DFT results

Calculations on orthorhombic Mo2VN3 [Amm2, no. 38] with SOGGA yield a volume of 9.3 Å³/atom. Calculations on orthorhombic HfPdGeSi [Pmn21, no. 31] with vdW-DF-cx yield a calculated electronic band gap of 0.00 eV. Calculations on orthorhombic BaCdF4 [Cmc21, no. 36] with r2SCAN meta-GGA yield a one-third of the trace of the high-frequency dielectric tensor of 2.374 and a mean long-wavelength refractive index of 1.541. With HSE06 hybrid DFT, we obtain for GaAlB2N4 [Amm2] a calculated electronic band gap of 4.43 eV. Calculations on rhombohedral WV2TaC4 [R3m, no. 160] with BLYP (remark: doubtful: it includes the strain energy of another functional's geometry) yield an enthalpy of formation of -0.33 eV/atom. Calculations on gamma-titanium aluminide with HISS yield a DOS near EF (about ±0.2 eV) of 0.493 states/eV per atom and an average Fermi velocity of 5.982 10⁵ m/s. Calculations on rhombohedral FeNiF6 [R-3, no. 148] with PET-OMat-S (machine-learned potential) yield a K0 of 43 GPa. With BLYP, we obtain for trigonal InAlNSb [P3m1, no. 156] (remark: doubtful) a DOS near EF (about ±0.2 eV) of 0.204 states/eV per atom and an average Fermi velocity of 4.603 10⁵ m/s.